Computed values

Calculations on COOH adsorbed on Mo(110) with a precoverage of 4.5 N(CH₃)₂ nm⁻² (slab area 1.12 × 10⁻¹⁴ cm² per cell) with rev-vdW-DF2 (remark: this method missed its lab check on clean surfaces; the layer rearranges into a higher form than its reference, and a lower one may exist) yield a formation energy relative to H₂O(g), CH₄(g) and H₂(g) of 1.01 eV and a ΔΔE_ads vs. clean surface (positive = weaker binding) of 0.45 eV.
Calculations on an unsupported 0.44-nm-thick nanosheet with (100) faces, made of OsSi (Pm-3m) (3-layer slab, Si-terminated on both sides) with RPBE on rescaled r2SCAN geometries (remark: this method missed its lab check on elements' work functions) yield an electron work function of 5.08 eV.
With r2SCAN+rVV10, we obtain for polar orthorhombic HfO₂ (space group Pca2_1) with 6.25% of the cations replaced by Y and 6.25% by P (0 GPa, one Hf₂₈Y₂P₂O₆₄ quasirandom supercell, spatially uniform +P to −P switching, tetragonal pathway) (remark: not checked against measurements; the tetragonal structure is distorted) a ΔE(reversed − initial), same dopant site occupancy of -14.3 meV per formula unit and a Psp (half the switching charge along c) of 39.6 μC/cm².
Calculations on the gas-phase oxidative addition Ru(cymene) + HF → RuH(cymene)F (cymene: p-cymene) with ωB97X-D3(BJ) (ωB97X-V for some structures) yield an activation entropy ΔS‡ at 298 K and 1 bar (triplet pathway, relative to isolated reactants) of -124.8 J/(mol K) and a vibrational zero-point energy of the triplet transition state relative to that of the isolated reactants of -4.2 kJ mol⁻¹.
With ωB97M-V on a saddle from the learned potential OrbMol-v2, we obtain for the gas-phase ligand exchange RhH2Cl + BH3 → RhH3 + BH2Cl (remark: not checked against measurements; DFT didn't confirm this saddle) a singlet TS electronic energy with respect to the isolated reactants of -106.2 kJ mol⁻¹.
With r2SCAN meta-GGA, we obtain for CdSe (P6₃mc) (wurtzite, uniaxial tension along [2-1-10], all other stress components relaxed) a length of the most stretched Cd–Se bond at 12.5% tensile strain of 2.735 Å, a length of the most stretched Cd–Se bond at 15% tensile strain of 2.757 Å, a length of the most stretched Cd–Se bond at 17.5% tensile strain of 2.779 Å, a length of the most stretched Cd–Se bond at 20% tensile strain of 2.801 Å, a length of the most stretched Cd–Se bond at 21.4% tensile strain of 2.812 Å and a length of the most stretched Cd–Se bond at 22% tensile strain of 2.818 Å.
Calculations on a surface Co atom (bonded to 9 Co, and to 2 C of the adsorbate; 0.3 Å above the adsorbate-free surface's top heavy atom) beside intact adsorbed CoCp(CO)2 on bare Co(0001) (coverage 1.19 per nm²) with PBEsol ΔSCF on r2SCAN+rVV10 geometries (remark: its lab check passed, but had no case like this; its calibration, in a metal, may not carry over; about the mean of a spin-split line) yield a Co 2p3/2 binding energy (referenced to the Fermi level, calibrated to one measured line) of 778.20 eV.
With B3LYP-D4/C-PCM with no outer waters, we obtain for [Ru(C₆H₅O₇)(OH)(H₂O)₂] in water (octahedral, triplet, ligand bound by 1 alcohol O and 2 carboxyl O, protonated at carboxyl O; ligand, in any protonation state: citrate) an interatomic distance between Ru and the ligand's alcohol O of 1.894 Å, a shortest Ru–ligand bond distance among the carboxyl O donors of 1.969 Å, a largest distance from Ru to a coordinated carboxyl O atom of 2.027 Å, a r(Ru-OH) of 1.915 Å, a distance from Ru to the nearest coordinated water oxygen of 2.110 Å and a greatest ruthenium–oxygen bond length to an aqua ligand of 2.125 Å.